gas-phase reaction [ZnH(OMe)]2 → 2 ZnH(OMe) by ωB97M-V//PBE0-D3(BJ) (remark: not checked against measurements) -> reaction Gibbs free energy at 500 K and 1 bar 82 kJ mol⁻¹, reaction Gibbs free energy at 700 K and 1 bar 48 kJ mol⁻¹